First-principles data

compound & space group & method & net magnetization [μB/atom] \\
\hline
KMnZrF7 & Cmcm, #63 & DFT (PBE) & 0.00 \\